Simulation summary

Q: What does r2SCAN+rVV10 give for Pca2_1 ZrO2:Ge (6.25% of cation sites) with the dopants placed in successive adjacent cation planes perpendicular to the polar phase's c axis (stress-free, Zr30Ge2O64 cell) (remark: not checked against measurements)?
A: The lattice parameter a is 5.295 Å, the lattice parameter b is 5.051 Å and the c is 5.068 Å.

Q: What does RPBE on r2SCAN+rVV10 geometries give for the short-circuited W(110)/Pca2_1-Hf0.5Zr0.5O2(001)/W(110) heterostructure (8 cation planes thick, ordered alloy, bcc W strained to fit the film, abrupt single-domain model, polarization counted from cubic fluorite, with 1/2 O added and 1/2 H added for each outermost cation at its top interface, polarized away from the top interface) (remark: the same calculation in HSE06 missed its lab check)?
A: The electron Schottky barrier height with polarization pointing away from the interface is 1.47 eV, the conduction-band offset from the electrode Fermi level (P toward the interface) is 1.68 eV, the p-type Schottky barrier with polarisation pointing away from the interface is 2.69 eV and the p-type SBH (polarization into the interface) is 2.48 eV.

Task: estimate the r2SCAN+rVV10 result for wurtzite AlN with Zn on 4.17% of the cation sites and V on 2.08% of the cation sites (stress-free, one quasi-random Al45Zn2VN48 cell, single domain).
Answer: frozen-ion piezoelectric stress coefficient e33 -0.48 C/m², internal-strain contribution to the piezoelectric constant e33 1.98 C/m² and clamped-ion C33 466 GPa

Task: estimate the r2SCAN+rVV10 result for one CO2 molecule in amorphous carbon-doped silicon oxide (SiCOH) with a methyl/Si molar ratio of unity (represented by Si22C22O33H66) (at one cell's bottleneck, centred 0.97 Å from the nearest atom of the undisturbed glass, closest contact O to H 2.51 Å) (remark: the glass is a bond-switching model; a lower path may be missing).
Answer: hop length 5.3 Å, maximum net displacement of a glass atom in the jump over the barrier 2.2 Å, single-hop migration barrier from the shallower site (coarser settings) 0.12 eV and saddle-point energy of that single hop relative to its lower-energy endpoint (lower-precision settings) 0.36 eV